First-principles data

Cd-site-doped CdTe (F-43m) with 4.5×10²⁰ Cu atoms per cm³ (3.12% of that sublattice) (regular array of uncharged dopant atoms, r2SCAN+rVV10-optimized cell of the undoped host, spin-orbit effects omitted) was studied in r²SCAN (remark: not checked against measurements), where its impurity scattering potential for holes (rms matrix element times cell volume) at q = 0.48 Å⁻¹ and 0.18 eV from the valence band edge equals 120 eV Å³.
Within TASK on r2SCAN geometries, InAlP₂ (P-4m2) with 6.25% of the P sites occupied by Si (1.4×10²¹ cm⁻³) (neutral dopants arranged periodically in an ordered alloy, fixed undoped r2SCAN cell, without spin-orbit interaction) (remark: not checked against measurements) is found to have an impurity scattering potential for holes (rms matrix element times cell volume) at q = 0.78 Å⁻¹ and 0.21 eV from the valence band edge of 190 eV Å³.
Within LAK on r2SCAN geometries, Al-site-doped AlP (F-43m) with 7.6×10²⁰ Be atoms per cm³ (3.12% of that sublattice) (periodically doped with neutral impurities, r2SCAN cell parameters from before doping, excluding SOC) (remark: not checked against measurements) is found to have an impurity scattering potential for holes (rms matrix element times cell volume) at q = 0.57 Å⁻¹ and 0.15 eV from the valence band edge of 32 eV Å³.
Within TASK on r2SCAN+rVV10 geometries, γ-InSe (R3m) doped with Zn on 3.12% of the In sites (5.3×10²⁰ cm⁻³) (bulk layered crystal, periodic neutral dopants, site beside 3 Se and 1 In (lower half of its layer, along z), undoped r2SCAN+rVV10 lattice, site symmetry 3m, no SOC) (remark: not checked against measurements; another form is close in energy, and other methods may prefer it) is found to have an impurity scattering potential for holes (rms matrix element times cell volume) at q = 0.52 Å⁻¹ and 0.36 eV from the valence band edge of 170 eV Å³.
P-site-doped GaP (F-43m) with 7.7×10²⁰ C atoms per cm³ (3.12% of that sublattice) (periodically doped with neutral impurities, r2SCAN cell parameters from before doping, excluding SOC) was studied in HSE06 on r2SCAN geometries (remark: not checked against measurements), where its impurity scattering potential for holes (rms matrix element times cell volume) at q = 0.58 Å⁻¹ and 0.27 eV from the valence band edge equals 31 eV Å³.
Within LAK on r2SCAN geometries, CdTe (F-43m) with Cu on 6.25% of the Cd sites (9.0×10²⁰ cm⁻³) (periodic array of neutral dopants, at the undoped r2SCAN+rVV10 lattice, no spin-orbit coupling) (remark: not checked against measurements) is found to have an impurity scattering potential for holes (rms matrix element times cell volume) at q = 0.68 Å⁻¹ and 0.19 eV from the valence band edge of 140 eV Å³.
P-site-doped AlP (F-43m) with 7.6×10²⁰ C atoms per cm³ (3.12% of that sublattice) (periodically doped with neutral impurities, r2SCAN cell parameters from before doping, excluding SOC) was studied in TASK on r2SCAN geometries (remark: not checked against measurements), where its impurity scattering potential for holes (rms matrix element times cell volume) at q = 0.57 Å⁻¹ and 0.15 eV from the valence band edge equals 35 eV Å³.
Within TASK on r2SCAN geometries, Sb-site-doped InSb (F-43m) with 9.0×10²⁰ C atoms per cm³ (6.25% of that sublattice) (regular array of uncharged dopant atoms, r2SCAN+rVV10-optimized cell of the undoped host, spin-orbit effects omitted) (remark: not checked against measurements) is found to have an impurity scattering potential for holes (rms matrix element times cell volume) at q = 0.68 Å⁻¹ and 0.27 eV from the valence band edge of 88 eV Å³.
Within TASK on r2SCAN geometries, Ga-site-doped GaSb (F-43m) with 2.7×10²⁰ Be atoms per cm³ (1.56% of that sublattice) (regular array of uncharged dopant atoms, r2SCAN+rVV10-optimized cell of the undoped host, spin-orbit effects omitted) (remark: not checked against measurements) is found to have an impurity scattering potential for holes (rms matrix element times cell volume) at q = 0.45 Å⁻¹ and 0.22 eV from the valence band edge of 27 eV Å³.
InSb (F-43m) with Si on 3.12% of the Sb sites (4.5×10²⁰ cm⁻³) (periodic array of neutral dopants, at the undoped r2SCAN+rVV10 lattice, no spin-orbit coupling) was studied in HSE06 on r2SCAN geometries (remark: not checked against measurements), where its impurity scattering potential for holes (rms matrix element times cell volume) at q = 0.48 Å⁻¹ and 0.25 eV from the valence band edge equals 31 eV Å³.
Within r²SCAN, GaP (F-43m) with 6.25% of the P atoms replaced by Si (1.5×10²¹ cm⁻³) (periodically doped with neutral impurities, r2SCAN cell parameters from before doping, excluding SOC) (remark: not checked against measurements) is found to have an impurity scattering potential for holes (rms matrix element times cell volume) at q = 0.81 Å⁻¹ and 0.29 eV from the valence band edge of 120 eV Å³.
InAlP₂ (P-4m2) with 1.56% of the P sites occupied by Si (3.4×10²⁰ cm⁻³) (neutral dopants arranged periodically in an ordered alloy, fixed undoped r2SCAN cell, without spin-orbit interaction) was studied in r²SCAN (remark: not checked against measurements), where its impurity scattering potential for holes (rms matrix element times cell volume) at q = 0.48 Å⁻¹ and 0.17 eV from the valence band edge equals 200 eV Å³.
Within LAK on r2SCAN geometries, AlAs (F-43m) with Ge on 3.12% of the As sites (6.8×10²⁰ cm⁻³) (periodic array of neutral dopants, at the undoped r2SCAN lattice, no spin-orbit coupling) (remark: not checked against measurements) is found to have an impurity scattering potential for holes (rms matrix element times cell volume) at q = 0.55 Å⁻¹ and 0.17 eV from the valence band edge of 120 eV Å³.
Within HSE06 on r2SCAN geometries, Si-doped cubic BN (F-43m) with 1.56% of the N sites substituted (1.3×10²¹ cm⁻³) (periodic dopant array, charge state q = 0, cell fixed to the undoped r2SCAN lattice, local symmetry 3m, no SOC) (remark: not checked against measurements; another form is close in energy, and other methods may prefer it) is found to have an impurity scattering potential for holes (rms matrix element times cell volume) at q = 0.75 Å⁻¹ and 0.30 eV from the valence band edge of 16 eV Å³.
InSb (F-43m) with Cd on 3.12% of the In sites (4.5×10²⁰ cm⁻³) (periodic array of neutral dopants, at the undoped r2SCAN+rVV10 lattice, no spin-orbit coupling) was studied in LAK on r2SCAN geometries (remark: not checked against measurements), where its impurity scattering potential for holes (rms matrix element times cell volume) at q = 0.48 Å⁻¹ and 0.25 eV from the valence band edge equals 54 eV Å³.
Within TASK on r2SCAN geometries, ZnTe (F-43m) with 6.25% of the Zn atoms replaced by Cu (1.1×10²¹ cm⁻³) (regular array of uncharged dopant atoms, r2SCAN+rVV10-optimized cell of the undoped host, spin-orbit effects omitted) (remark: not checked against measurements) is found to have an impurity scattering potential for holes (rms matrix element times cell volume) at q = 0.73 Å⁻¹ and 0.23 eV from the valence band edge of 150 eV Å³.